| Formula | Symmetry | Functional | Heat of formation [eV per atom] |
|---|---|---|---|
| LiSr2ReO6 | I4/m | r2SCAN | -2.58 |
| Li2MnS2 | I2_12_12_1, #24 | PBEsol | -0.99 |